First-principles data

Calculations on an O atom (in a molecule with no bond to the surface; bonded to H and C; accepting 2 H bonds from O, donating an H bond to O) of intact adsorbed iPrOH on silanol-terminated SiO₂ (α-cristobalite, (101) face) with 4.9 single ≡Si–OH sites per nm² (surface coverage 0.61 nm⁻²) with HSE06 ΔSCF on r2SCAN+rVV10 geometries (remark: its lab check passed, but had no case like this) yield a core-level O 1s binding energy (from the vacuum level of the adsorbate-free surface, calibrated to one measured line) of 538.62 eV and a core-level O 1s binding-energy shift (relative to the substrate's own line) of 0.67 eV.